lone antimony atom on a free-standing one-layer 1T-HfS₂ membrane with one missing S atom in the top face | RPBE on r2SCAN+rVV10 geometries (remark: not checked against measurements; may not be converged) | through-sheet diffusion barrier from above, starting at the landing site 4.15 eV | activation energy for passing through the sheet from below, starting from the landing site 2.03 eV
Au single atom on pristine 1T-phase HfSe₂ monolayer, free-standing | rev-vdW-DF2 on r2SCAN+rVV10 geometries (remark: not checked against measurements) | penetration barrier through the sheet from the landing site 1.53 eV | activation energy for penetration of the sheet from its lowest-energy site 1.53 eV
one hafnium atom on an unsupported 1T-SnS₂ monolayer with two sulfur vacancies, one on each side, at the closest possible distance | RPBE on r2SCAN+rVV10 geometries (remark: not checked against measurements; a trap on the path costs more to leave) | penetration barrier through the sheet from the landing site 1.30 eV
one Al atom on free-standing monolayer 1T-PtSe2 with one Se vacancy in the upper face | rev-vdW-DF2 on r2SCAN+rVV10 geometries (remark: not checked against measurements; may not be converged; leaving the opening costs more) | through-sheet diffusion barrier from above, starting at the landing site 2.38 eV | activation energy for passing through the sheet from below, starting from the landing site 0.11 eV